Within HSE06+D3, monoclinic C5H8O3 (C2/c) is found to have a theoretical band-gap energy of 8.1 eV.

tetragonal Sn2ZrO4 (P42/mbc) (constrained to the Sn2TiO4 lattice) was studied in hybrid DFT (HSE06), where its theoretical band-gap energy equals 2.1 eV.

Within r2SCAN0, rhombohedral Ca6MoWO12 (R-3) (+3% [11-20] uniaxial strain) is found to have a theoretical band-gap energy of 5.1 eV.

Within DFT-PBEsol, In2Au2Sn3 (I4/mmm) (+1.5% uniaxial strain along [010]) is found to have a theoretical band-gap energy of 0.0 eV.

monoclinic Mn3Pt5 (P2/m) (biaxially strained by +0.5% in the (001) plane) was studied in hybrid DFT (HSE06), where its theoretical band-gap energy equals 0.0 eV.

Ru3GaGe2 (P6/mmm) (P6/mmm order with 30% unlike pairs) was studied in HSEsol, where its theoretical band-gap energy equals 0.0 eV.

rhombohedral Zn3Al2O6 (R3m) was studied in DFT (LDA), where its theoretical band-gap energy equals 1.7 eV.

Within DFT (LDA), trigonal NbWSe2Te2 (P3m1) is found to have a theoretical band-gap energy of 0.0 eV.

Within PBE0, BaBe2ZnB2O6F2 (P-3) is found to have a theoretical band-gap energy of 7.9 eV.

rhombohedral Mo3W3Si2 (R32) was studied in hybrid DFT (HSE06), where its theoretical band-gap energy equals 0.0 eV.

Within MGGAC, monoclinic TiPdAu6 (C2/m) (+2% [100] uniaxial strain) is found to have a theoretical band-gap energy of 0.0 eV.

trigonal SnV2S5Te (P3m1) (constrained to the SnMo2S5Te lattice) was studied in DFT (LDA), where its theoretical band-gap energy equals 0.0 eV.